First-principles data

Crystal, Functional, Result
asymmetric 26.5° grain boundary (7 -12 4)/(-13 -6 2) (Σ19) in fcc Rh, r2SCAN, r_max of the interstitial voids (to the nearest nucleus) 2.16 Å
(31-43) twin boundary of WC-structured MoP, r2SCAN, r_max of interstitial sites (site centre to nearest nucleus) 2.18 Å
asymmetric 46.4° grain boundary (12 -11 5)/(16 -3 -5) (Σ29) in fcc Ir, r2SCAN, r_max of the interstitial voids (to the nearest nucleus) 2.24 Å
antiphase boundary on (0 0 1) with displacement vector 1/2[1 0 0] in fluorite CoSi2, r2SCAN, r_max of the interstitial voids (to the nearest nucleus) 2.31 Å
symmetric Σ33 [1-10] (441) tilt GB of fcc-Au, r2SCAN, r_max of interstitial sites (site centre to nearest nucleus) 2.25 Å
symmetric tilt grain boundary on the (116) plane about the [1-10] axis in WSi2 (C11b structure), r2SCAN, r_max of interstitial sites (site centre to nearest nucleus) 1.92 Å
Σ3 [1-10] (441)/(225) asymmetrical tilt grain boundary in diamond-structure silicon, r2SCAN, r_max of interstitial sites (site centre to nearest nucleus) 2.61 Å
the Σ19 (331)[1-10] symmetric tilt grain boundary in rock-salt ZrN, r2SCAN, r_max of interstitial sites (site centre to nearest nucleus) 2.19 Å